Simulation summary

formula	symmetry	case	method	remark	result
Y2MnNiO6	C2/m	neutral Y vacancy, 40-atom cell	GAM	-	net spin magnetization integrated over the cell 17 Bohr magnetons; maximum site-projected spin moment 3.182 Bohr magnetons
Pb8STe7	P-1	Sn substituting for Pb (site 2 of 4), 1 in 16	HSE06	-	substitutional energy 0.4 eV
tetragonal In₂Ga₃As₄Sb	I-4m2	neutral Ga-on-In antisite defect (Ga_In), 30-atom cell, μi = μi(pure element)	LDA	doubtful: it includes the strain energy of another functional's geometry	E_form -0.1 eV
triclinic V₅O₁₂	P1	neutral vanadium vacancy (Vac_V) (site 4 of 5), supercell size: 34 atoms, chemical potential limit: O-rich	r²SCAN	doubtful: the cell, or its vacuum, may be too small for this result	E_form 3.4 eV
orthorhombic SrCa₂WN₄	Pmn2₁	K replacing Sr (K_Sr), 1-in-4 replacement	LDA	doubtful: it includes the strain energy of another functional's geometry	substitutional energy 3.5 eV
orthorhombic Sc₈Ag₄LiMg₂Cu	Imm2	-	r²SCAN	-	ρ 4.635 g/cm3; mean NN distance 2.900 Å; unit-cell parameter a 6.894 Å; b-axis length 9.691 Å; c 9.762 Å; avg. distance from Cu to its 6 NNs 2.870 Å
(110) tetragonal BaAu₂InSn surface	P4/nmm	slab thickness = 4.9 Å	r2SCAN+SOC	-	work function 3.4 eV
tetragonal In₂BP₃	I-4m2	Fe replacing In (Fe_In), 1-in-10 replacement	SevenNet-0 (machine-learned potential)	-	substitutional energy -1.0 eV